AgBiSn (R3̄m), neutral point defect Ag(Sn), cell size N_atoms = 24 by DFT (r2SCAN) => density of states within about 0.4 eV of the Fermi level 0.226 states/eV per atom
Co₉MoTa₂ (P4/mmm), point defect Fe(Co) (site 3 of 4), 1/36 substitution by hybrid DFT (HSE06) => density of states within about 0.4 eV of the Fermi level 0.455 states/eV per atom
CaCo₅Zn₇ (C2), neutral point defect V(Co) (next to 3 Co and 7 Zn), cell size N_atoms = 26 by DFT (PBEsol) => density of states within about 0.4 eV of the Fermi level 0.728 states/eV per atom, spin polarisation near the Fermi level -39.91 %, net spin moment of the cell 9.227 μB, largest spin moment on one atom 1.336 μB
La2NiN2 (I4/mmm), neutral Ni vacancy, 25-atom cell by r²SCAN+rVV10 => density of states within about 0.4 eV of the Fermi level 0.367 states/eV per atom
La2Ni3AuAs4 (P-4m2), neutral Au vacancy, 40-atom cell by HISS => density of states within about 0.4 eV of the Fermi level 0.290 states/eV per atom
Al₅Co₄Si (P1̄), point defect Ga(Co) (12-fold site), 1/12 substitution by DFT (LDA) => density of states within about 0.4 eV of the Fermi level 0.569 states/eV per atom
YHf5N6 (C2/m), neutral N interstitial, 36-atom cell by HISS => density of states within about 0.4 eV of the Fermi level 0.188 states/eV per atom
1T-S₂V (P3̄m1), point defect Te(V), with 25% tellurium by rVV10 => density of states within about 0.4 eV of the Fermi level 0.432 states/eV per atom, spin polarisation near the Fermi level 67.45 %, net spin moment of the cell 3 μB, largest spin moment on one atom 1.036 μB
AuCaPd (C2/m) by DFT (r2SCAN) => density of states within about 0.4 eV of the Fermi level 0.337 states/eV per atom
PPd₄Sb₃Sr₂ (P4̄m2) by v2-sregTM => density of states within about 0.4 eV of the Fermi level 0.486 states/eV per atom
TiNi2ZnAl4 (I4/mmm), Nb substituting for Ti, 1 in 4 by DFT (PBEsol) (remark: doubtful: it relaxed to a cell whose proportions differ from the given one's by over 8%) => density of states within about 0.4 eV of the Fermi level 0.389 states/eV per atom
cubic Laves phase Pt₂Pu by DFT (r2SCAN) => density of states within about 0.4 eV of the Fermi level 1.581 states/eV per atom, spin polarisation near the Fermi level 69.12 %, largest spin moment on one atom 5.141 μB
Zr2Rh3Si (R-3m), In substituting for Si, 1 in 4 by hybrid DFT (HSE06) => density of states within about 0.4 eV of the Fermi level 0.430 states/eV per atom
AgAuIn (P3m1), neutral point defect V(Au) (site 2 of 4), cell size N_atoms = 48 by hybrid DFT (HSE06) (remark: doubtful) => density of states within about 0.4 eV of the Fermi level 0.242 states/eV per atom
Ta2CrB2 (P4/mbm), Mn substituting for Cr, 1 in 6 by hybrid DFT (HSE06) => density of states within about 0.4 eV of the Fermi level 0.163 states/eV per atom
MgS₄ScTi (Imma), point defect F(S) (next to 1 Mg, 1 Sc and 2 Ti), with 12.5% fluorine by DFT (r2SCAN) => density of states within about 0.4 eV of the Fermi level 0.202 states/eV per atom, spin polarisation near the Fermi level 85.29 %, net spin moment of the cell 3 μB, largest spin moment on one atom 1.119 μB